Computed values

| Crystal | System | Functional | Remark | Smallest eigenvalue of the static dielectric tensor | Middle principal value of the diagonalised static permittivity tensor | ε_static (largest eigenvalue) |
|---|---|---|---|---|---|---|
| rutile TiO2 with 1 In for Ti and 1 Sb for Ti in 8 formula units | lowest arrangement found, stress-free, space group Cm, the ideal rutile cell's axes a ≤ b, single domain at 0 K and fixed strain | DFT-PBEsol | the same calculation in r2SCAN+rVV10 missed its lab check; the cell is polar, so this may be a frozen ferroelectric's response; undoped rutile TiO2 comes out much too soft | 43.0 | 111 | 155 |
| anatase-type TiO₂ with Ti-site co-doping by 1 Nd and 1 Ta per 8 formula units | most stable ordering identified (P1), optimized at zero stress, undistorted anatase axes labeled so that a ≤ b, single-domain state at 0 K and fixed strain | DFT (LDA) | the same calculation in r2SCAN+rVV10 missed its lab check; the cell is polar, so this may be a frozen ferroelectric's response | 23.1 | 41.2 | 71.5 |
| Ba-doped SrTiO₃ perovskite (3 Ba replacing Sr per 4 f.u.) | lowest arrangement found, (001) film at +2% biaxial strain, space group Pmm2, pseudocubic axes a ≤ b, single domain at 0 K and fixed strain | r2SCAN+rVV10 with PBEsol's Born charges and ε∞ | this method missed its lab check; for one orientation of the dopants; the cell is polar, so this may be a frozen ferroelectric's response; omits the quantum motion that keeps real SrTiO3 non-polar | 23.5 | 43.3 | 118 |
| La-substituted anatase TiO₂ with 2 La on the Ti sublattice and 1 vacancy on the O sublattice per 16 f.u. | most stable ordering identified (P1), optimized at zero stress, undistorted anatase axes labeled so that a ≤ b, single-domain state at 0 K and fixed strain | DFT-PBEsol | the same calculation in r2SCAN+rVV10 missed its lab check; the anatase cell is partly reconstructed; functionals give different space groups; the cell is polar, so this may be a frozen ferroelectric's response | 26.0 | 43.0 | 65.1 |